Q: What does r²SCAN give for Sr replacing Hf in monoclinic hafnia in P2_1/c (N↑ − N↓ equivalent to 2 μB at q = +2 and 1 μB at q = +1, higher-lying local minimum at q = +1) (remark: one charge would lose its carrier to a band; the host also self-traps holes; such energies were too low in their lab check)?
A: The Franck-Condon photoionization energy for hole release from charge +2 is 0.90 eV.

Q: What does r²SCAN give for the complex formed by Mg replacing Zn and an O vacancy in monoclinic IGZO in P2/m (ordered cation arrangement, O site bonded to 3 In and 1 Zn at 2.12 Å on average, net magnetization 0 μB (q = +2), 1 μB (q = +1)) (remark: one charge is never the lowest (negative U); the pair isn't bound at some charges; such energies were too low in their lab check)?
A: The E_abs for electron photoemission to the conduction band from q = +1 (vertical) is 1.13 eV and the vertical emission energy for radiative hole capture at charge state +1 is 0.66 eV.

Q: What does HSE06 give for Au replacing Si in quartz (silicon dioxide) in P3_221 (N↑ − N↓ equivalent to 1 μB at q = -2 and 0 μB at q = -3, higher-lying local minimum at q = -2) (remark: an unsure charge correction; such energies were too low in their lab check)?
A: The E_abs for electron photoemission to the conduction band from q = -3 (vertical) is 2.58 eV and the vertical emission energy for radiative hole capture at charge state -3 is 5.24 eV.

Q: What does HSE06 give for P replacing N in beta-silicon nitride (N sublattice position coordinated by 3 Si atoms, mean separation 1.74 Å, total spin magnetization 0 μB (charge state 0), 1 μB (charge state -1)) (remark: one charge is never the lowest (negative U); such energies were too low in their lab check)?
A: The E_abs for electron photoemission to the conduction band from q = -1 (vertical) is 2.35 eV and the vertical emission energy for radiative hole capture at charge state -1 is 3.42 eV.